{"formula": "KLi2F3", "sg": "Immm, orthorhombic", "case": "partner: Li(110)", "xc": "PET-OMAD, on a structure that it relaxed and DFT didn't", "interfacial work of adhesion to (110)-oriented lithium, with both relaxation and energies from an ML potential rather than DFT [J m⁻²]": 0.66, "ratio of work of adhesion to work of cohesion for the interface with Li(110) (relaxed and evaluated with a machine-learning interatomic potential, without DFT relaxation)": 0.82, "MLIP interfacial energy with Li(110) (MLIP-relaxed geometry, no DFT relaxation) [J m⁻²]": 0.11}